Simulation summary

Task: estimate the HISS result for Mg on Hf's site next to Ti on Hf's site in monoclinic HfO2 in P21/c (net spin 0 μB at charge 0 and 1 μB at charge -1, in a metastable form at charge 0) (remark: may be a broken-symmetry spin state; one charge is never the lowest (negative U); the host also self-traps holes; such values missed their lab check).
Answer: vertical photoionization energy (hole release from charge 0) 2.55 eV

Q: What does PBEsol ΔSCF on r2SCAN+rVV10 geometries give for an O atom (in C5H5F3O2; bonded to C, and to Si of the surface; accepting an H bond from O) of reacted trifluoroacetylacetone (enol) (turned into C6H8F3O2 (with CH3 from the slab, on Si)) on low-cristobalite SiO2 (101) facet carrying trimethylsilyloxy groups at 2.4/nm² and OH at 2.4/nm² (adsorbed at an areal density of 0.61/nm²) (remark: its lab check passed, but had no case like this; one of several forms of this termination; other products may be lower)?
A: The core-level O 1s binding energy (from the vacuum level of the adsorbate-free surface, calibrated to one measured line) is 537.06 eV and the core-level O 1s binding-energy shift (relative to the substrate's own line) is -0.16 eV.